Calculations on HfZrGe2O8 (space group P2) with HSE06@PBE yield a calculated bandgap of 4.9 eV.
With hybrid DFT (HSE06), we obtain for a freestanding sheet of SbScSe2Te (remark: doubtful) an ionization potential (IP) of 5.0 eV.
With DFT (r2SCAN), we obtain for ruthenium disulfide (RuS2) (space group P63/mmc) an average DOS within approximately ±0.2 eV of the Fermi level of 0.805 states/eV per atom.
With DFT (r2SCAN), we obtain for Cs2FCl (space group R-3m) (+1.2% biaxial strain in the (0001) plane) a strain energy Es of 0.507 meV atom⁻¹ and a mean biaxial stress (tension positive) of 0.269 GPa.